Simulation summary

When polar o-HfO$_{2}$ co-doped on the cation sublattice with In (3.12%) and Ta (3.12%) (fully relaxed Hf$_{30}$InTaO$_{64}$ supercell, one special quasi-random structure) is calculated with r2SCAN+rVV10, the CN_eff(O) is 3.4 and the average bond length l$_{av}$ of O is 2.128 angstrom.
When a free-standing [110] nanowire (d = 0.43 nm) of W (Im$\bar{3}$m) (4 atoms/cell, 300 K, I ∥ wire axis) is calculated with DFT (r2SCAN) (remark: not checked against measurements), the ballistic conductance G$_{b}$ with E$_{F}$ shifted by -0.2 eV is 3.01 G₀, the ballistic conductance G$_{b}$ with E$_{F}$ shifted by -0.1 eV is 3.00 G₀, the ballistic conductance G$_{b}$ with E$_{F}$ shifted by +0.1 eV is 2.99 G₀ and the ballistic conductance G$_{b}$ with E$_{F}$ shifted by +0.2 eV is 2.95 G₀.
When the P interstitial (P$_\text{i}$) in rutile GeO$_{2}$ (P4$_{2}$/mnm) (minimum-energy geometry along the jump path) is calculated with DFT (r2SCAN) (remark: not checked against measurements), the Ω$_{rel}$ for q = +3 with E$_{F}$ at the valence-band maximum is 21.6 Å3 and the relaxation volume ΔV$_{rel}$ of the +3 charge state, Fermi energy at the conduction band edge is 46.3 Å3.
We ran DFT-PBEsol on La7Rh3 (P63mc) (r2SCAN structure) and found that its (ρ₀λ)_a, constant mean free path is 34.6 ×10⁻¹⁶ Ω m², its c-axis ρ₀λ figure of merit in the constant-mean-free-path approximation is 21.5 ×10⁻¹⁶ Ω m² and its ratio λ/⟨σ⟩ of mean free path to direction-averaged conductivity (constant λ) is 28.8 ×10⁻¹⁶ Ω m².
When the gas-phase reaction NiCl2 + H2 → NiHCl + HCl is calculated with CCSD(T)//ωB97M-V (remark: not checked against measurements; the saddle lies below the separated products; the program warned about an electronic state; a large T1 diagnostic; oxidative addition wasn't searched), the one-step activation enthalpy at 298 K relative to the separated reactants is 103.6 kJ mol⁻¹.
We ran ωB97M-V//r2SCAN+rVV10 on acetylacetone (enol) adsorbed on Si(111), with one H on each top Si atom (coverage 0.87 per nm², reacted: C5H9O2 (with H from the surface, on Si)) (remark: not checked against measurements; other products may be lower) and found that its energy of reactive adsorption from the gas phase, negative for exothermic adsorption is -1.36 eV.
We ran r2SCAN-D4//ωB97X-D3(BJ) on the gas-phase dissociative ionization e⁻ + La(NH2)2 → La(NH2) + NH2⁺ + 2 e⁻ (remark: not checked against measurements) and found that its thermochemical threshold at 0 K is 14.80 eV.
When the reaction [C4H10O3P]H* + HfCl4 → [C4H10O3P]HfCl3* + HCl at a full inhibitor layer of butylphosphonic acid (bound by BuPO3H2 + OH* → PC4H10O3* + H2O; 3.3 per nm²) on amorphous HfO$_{2}$ surface with an OH density of 6.7 nm⁻² (1.19 nm² supercell) is calculated with HSE06-D3(BJ)//r2SCAN+rVV10 (remark: not checked against measurements; one patch of a glass that a learned potential made; the separated products may be too high), the net reaction energy with reactants and products at infinite separation is -0.82 eV.
When La$_{7}$Pt$_{3}$ (P6$_{3}$mc) (r²SCAN geometry) is calculated with r2SCAN + SOC + Boltzmann transport with a constant mean free path (remark: the same calculation in r2SCAN missed its lab check; the mean Hall coefficient's sign depends on the scattering that is assumed), the ordinary R$_{H}$ at 295 K (H ∥ a, low-field limit, negative if electron-like) is 6.55 ×10⁻¹⁰ m³/C, the low-field ordinary R$_{H}$ (295 K, H ∥ c) is 1.59 ×10⁻¹⁰ m³/C and the ordinary Hall effect (OHE) coefficient averaged over orientations at 295 K (weak field, negative for electrons) is 4.90 ×10⁻¹⁰ m³/C.
We ran B2GP-PLYP-D3(BJ)//ωB97X-D3(BJ) on the gas-phase dissociative electron attachment e⁻ + TeO(OH)2 → TeO(OH) + OH⁻ (remark: not checked against measurements) and found that its thermochemical threshold at 0 K is 1.40 eV.
We ran RPBE on a 2-atom Cu cluster on TiN(111), with a full layer of O in the places of the next N, and H on one O in three (minimum-energy configuration found, non-reacted with the surface) (remark: the same calculation in r2SCAN+rVV10 missed its lab check; the intact adatom is only metastable; an idealized termination) and found that its cluster binding energy per atom vs. separated adatoms on the surface (positive = bound) is 0.99 eV and its energy cost of splitting off one atom as an isolated adatom is 1.98 eV.
We ran rev-vdW-DF2 on a substitutional N impurity at a lattice site 5.4 Å beneath the (100) surface of Cu (N moves off-site on relaxation) (remark: this method missed its lab check on pure metals) and found that its substitutional impurity formation energy (μ_N set by gaseous NH$_{3}$ minus 3/2 H$_{2}$, μ_Cu by bulk solid Cu) is 3.47 eV.
When the etch step COF2(g) → COF (on 1 O and 1 Zn) + F (on 2 Zn) (COF2 breaking its C-F bond) on clean w-ZnO(10$\bar{1}$0) (1.34 nm² surface cell) is calculated with r2SCAN+rVV10 (remark: the saddle covers only a later part of the step), the μ$_{⊥}$(TS) − μ$_{⊥}$(initial surface) per cell, positive toward the vacuum is -0.31 e Å.
We ran CCSD(T) with measured sublimation enthalpies and rev-vdW-DF2's formation energy of the solid on the reaction 2 Ni(tmeda)Cl2(g) + 8 SiHCl3(g) → Ni2Si(s) + 2 tmeda(g) + 7 SiCl4(g) + 4 H2(g) (tmeda: tetramethylethylenediamine) and found that its ΔH(298 K) of reaction is -1.77 eV.
When Cu$_{2}$ScAl (Fm$\bar{3}$m) is calculated with r2SCAN + Boltzmann transport (remark: this method missed its lab check), the ρ$_{ph}$(295 K) is 13.3 μΩ·cm, the ρ$_{ph}$(373 K) is 17.1 μΩ·cm and the ρ$_{ph}$(673 K) is 31.6 μΩ·cm.
We ran rev-vdW-DF2 on an adlayer of NH on Rh(111) (1.01 nm² cell) (remark: the surface itself rearranges) and found that its E$_{f}$ per adsorbate at 11.9 nm⁻² (average, referenced to NH$_{3}$(g) and H$_{2}$(g)) is 0.47 eV and its E$_{f}$ per adsorbate at 12.9 nm⁻² (average, referenced to NH$_{3}$(g) and H$_{2}$(g)) is 0.55 eV.
When As incorporated on the Nb sublattice (AsNb) in B-Nb$_{2}$O$_{5}$ (C2/c) is calculated with r2SCAN with HSE06 band edges (remark: a further charge may be stable), the lower limit of the stable charge states is -2 e.
We ran rev-vdW-DF2 on an ordered monolayer of the silanetriol C6H7F9O3Si (O-H* + R-Si(OH)3 → O-Si(OH)2R* + H2O, R = 1H,1H,2H,2H-perfluorohexyl) on (0001)-oriented alpha-quartz SiO$_{2}$ substrate with 9.7 geminal surface hydroxyls per nm² (remark: not checked against measurements; the silanes aren't cross-linked; a small difference, which magnifies errors) and found that its ΔE per added molecule (2.44 → 3.25 molecules/nm², ΔE < 0 favorable) is -0.4 eV.
We ran LAK on r2SCAN geometries on an O atom (bonded to 4 Zn; 3.96 Å from the defect) at interstitial H (charge +1; as a hydroxyl; nearest metals Zn at 2.4 Å, Zn at 2.6 Å, Zn at 2.6 Å, Zn at 3.0 Å and Ga at 3.0 Å) in amorphous gallium-zinc oxide (1:5 Ga:Zn) (remark: such values missed their lab check; a learned potential made the glass) and found that its nuclear quadrupole coupling constant C_Q of ¹⁷O is -1.45 MHz.
We ran scalar-relativistic r2SCAN on the Ne–Hf pair (neutral atoms, isolated) (lowest-energy state found, μ > 0 for Hf(δ+) polarity) and found that its dipole at 1.2 Å internuclear separation is -1.94 D, its dipole at 1.3 Å internuclear separation is -1.80 D, its dipole at 1.4 Å internuclear separation is -1.77 D, its dipole at 1.5 Å internuclear separation is -1.81 D, its dipole at 1.6 Å internuclear separation is -1.89 D and its dipole at 1.8 Å internuclear separation is -2.28 D.
When an O atom (bonded to 3 Ga; 2.58 Å from the defect) at an O vacancy (charge +2; the missing O was bonded to 1 In and 2 Ga; nearest metals Ga at 1.9 Å, Ga at 2.2 Å, In at 2.7 Å, Ga at 3.2 Å and Zn at 3.5 Å) in a-InGaZnO$_{4}$ at a low density of 5.24 g/cm³ is calculated with DFT (r2SCAN) (remark: such values missed their lab check; a learned potential made the glass), the nuclear quadrupole coupling constant C_Q of ¹⁷O is 6.79 MHz and the η (EFG) is 0.36.
We ran PBEsol (partly with r2SCAN force constants) + T-matrix and Boltzmann transport on interstitial O in wurtzite AlN (P63mc) (charge +1, 1 unpaired electron, no free-carrier scattering, 1e20 defects/cm³) (remark: the same calculation in r2SCAN missed its lab check on dopants that give free carriers; the defect's scattering is probably a little low; leaves out scattering by the defect's spin or reorientation) and found that its κ$_{L}$ (⊥ c, 300 K) is 160 W m⁻¹ K⁻¹ and its κ$_{L}$ ∥ c at room temperature is 149 W m⁻¹ K⁻¹.
We ran LAK ΔSCF on r2SCAN geometries on a Ga atom (neighbours O at 1.80, 1.84, 1.85 and 1.89 Å; nearest metal Ga at 3.01 Å) in amorphous gallium-zinc oxide (5:1 Ga:Zn) (pristine, quenched model 2) (remark: not checked against measurements; a learned potential made the glass) and found that its XPS chemical shift ΔE$_{b}$ of the Ga 2p level relative to its mean in the defect-free film is -0.02 eV.
We ran ωB97M-V//ωB97X-D3(BJ) on gas-phase (CF$_{3}$)$_{2}$CHOH fragmenting into CF$_{3}$CH(CF$_{2}$)OH and atomic fluorine (parent molecule: hexafluoroisopropanol) (remark: not checked against measurements) and found that its dissociation energy at 0 K is 5.36 eV.